First-principles data

GGA-PBEsol gives Ga2NAs in P-4m2 (+4.5% shear strain between [110] and [001]) an E(ε) − E(0) of 6.783 meV per atom and a shear component of the stress tensor of 2.967 GPa.

rev-vdW-DF2 predicts that Cs3Rb2CuSb2 in R-3m (+4.5% shear strain between [0001] and [11-20]) has an E(ε) − E(0) of 1.181 meV per atom and a shear component of the stress tensor of 0.197 GPa.

rigid-ion Morse (force field) gives Zn$_{2}$MgO$_{3}$ in P3m1, #156 (+1.5% biaxial strain in the (0001) plane) an E(ε) − E(0) of 3.939 meV per atom and a mean biaxial stress (tension positive) of 3.513 GPa.

PBEsol+D3 gives AlAuS$_{2}$ in C2/c, #15 (-1.5% biaxial strain in the (001) plane) an E(ε) − E(0) of 3.527 meV per atom and a mean biaxial stress (tension positive) of -1.954 GPa.

r²SCAN predicts that TiSrF$_{6}$ in R$\bar{3}$m, #166 (-1.5% biaxial strain in the (0001) plane) has an E(ε) − E(0) of 2.939 meV per atom and a mean biaxial stress (tension positive) of -2.560 GPa.

mBEEF predicts that CN in Pnnm, #58 (-1.5% biaxial strain in the (010) plane) has an E(ε) − E(0) of 9.845 meV per atom and a mean biaxial stress (tension positive) of -16.50 GPa.

GGA-PBEsol predicts that In5PAs2Sb2 in Imm2 (+1.2% shear strain between [100] and [001]) has an E(ε) − E(0) of 0.431 meV per atom and a shear component of the stress tensor of 0.385 GPa.

AM05 predicts that Ba4N2HI in R-3m (+2.25% uniaxial strain along [0001], other dimensions held) has an E(ε) − E(0) of 2.647 meV per atom and a uniaxial stress (+ tensile, − compressive) of 1.349 GPa.